[HSE06 hybrid DFT] CsK2AsO4 (I-42m), +1% uniaxial strain along [110]: calculated lowest direct bandgap = 5.201 eV, hole conductivity effective mass (directional harmonic mean) = 3.697 m_0, energy relative to the unstrained structure = 0.101 meV per atom, stress along the uniaxial loading direction (positive for tension) = 0.159 GPa